Computed values

PET-MAD-S 1.6+D3(BJ) (machine-learned potential) gives rhombohedral CuVF6 in No. 148 a bulk elastic modulus of 38 GPa. r2SCAN+rVV10 gives monoclinic H2MnO2 in No. 12 (biaxial ε∥ = -3%, (001) plane) a largest atomic spin magnetic moment of 4.542 μ_B. As measured, unstrained H2MnO2 (trigonal, P-3m1) has an ordered moment of 4.9 μB (for Mn, 4.2 K). HSE06 hybrid DFT predicts that BaTiAs2O8 in P-3 has a calculated smallest valence-to-conduction band gap at the same k-point of 4.648 eV and a median optical transition energy E_med of 9.860 eV. r2SCAN+D4 predicts that monoclinic C26H16O2 in No. 14 (under 1 GPa) has a calculated VBM–CBM gap of 1.91 eV. r2SCAN meta-GGA predicts that tetragonal NbCo4Ti5 in No. 123 (under 3 GPa) has a volume per atom of 13.9 Å³ per atom. DFT (PBEsol) predicts that Ta11Cr in Cmmm (+0.8% biaxial strain in the (001) plane) has a volume per atom of 17.3 Å³ per atom. OFR2 predicts that MgZrCo2 in Fm-3m (remark: doubtful: it includes the strain energy of another functional's geometry) has a formation enthalpy of -0.17 eV atom⁻¹. DD-r2SCANH predicts that tetragonal Rb2SnH5F in No. 107 has a calculated VBM–CBM gap of 4.46 eV.